{"formula": "HfO₂", "sg": "Pca2₁, no. 29", "case": "pair made of a Sc dopant on a Hf site and a F dopant on an O site (Sc_Hf–F_O), charge -1, spin 1/2, on the O site with 3 Hf at a mean 2.10 Å, about C1 symmetry, nucleus: Hf with 7 O at 2.04 to 2.26 Å, 5.93 Å from the atom with the most spin", "xc": "PBEsol on HSE06 geometries", "remark": "hardly checked against measurements for such a metal; this charge is never the stable one; the electron may be partly the host's own; the orbital term is left out, and may be large; the isotropic part lacks core polarization", "isotropic component of the ¹⁷⁷Hf hyperfine tensor [MHz]": 15.9, "axial part (A∥ − A_iso)/2 of the ¹⁷⁷Hf hyperfine tensor [MHz]": 0.42}
{"formula": "HfZrO4", "sg": "Pc", "case": "W on Hf's site next to interstitial O, polar orthorhombic phase, Hf and Zr in alternate (001) planes, charge -1, spin 1/2, about C1 symmetry, nucleus: Hf with 7 O at 2.07 to 2.26 Å, 3.6 Å from the atom with the most spin", "xc": "DD-PBE0 on HSE06 geometries", "remark": "hardly checked against measurements for such a metal; the isotropic part lacks core polarization", "isotropic component of the ¹⁷⁷Hf hyperfine tensor [MHz]": 9.74, "axial part (A∥ − A_iso)/2 of the ¹⁷⁷Hf hyperfine tensor [MHz]": 0.60}